Calculated properties

| formula | space group | method | remark | result |
|---|---|---|---|---|
| Y2SiMoO8 | I-4, tetragonal | r²SCAN+D3(BJ)-ATM | without LO-TO splitting | highest phonon wavenumber at q = 0 (without LO–TO splitting) 899 cm⁻¹ |
| Ga6PSb5 | P3m1, trigonal | DFT (r2SCAN) | - | length of lattice vector a 4.247 Å; unit-cell edge length c 21.02 Å; crystallographic density D_x 5.351 g/cc; average distance from each atom to its closest neighbor 2.577 Å |
| WMoRuNi | Pmmm, orthorhombic | hybrid DFT (HSE06) | - | calculated energy band gap 0.00 eV |
| LiN3 | R-3m | DFT (PBEsol) | - | V/N 10.9 A^3/atom |